First-principles data

Within GGA-PBEsol, Co_6/CH3–Si(111) (one CH3 on each top-layer Si atom) (putative global minimum, unreacted with the surface) (remark: the same calculation in r2SCAN+rVV10 missed its lab check; a larger cell may hold a lower, longer shape; rests on an intact structure that is metastable against reacting with the surface) is found to have an energy per atom relative to the bulk metal of 2.45 eV, a mean adsorption energy per atom relative to free atoms (positive = exothermic) of 3.37 eV and an energy to split into supported clusters of 3 and 3 atoms of -7.96 eV.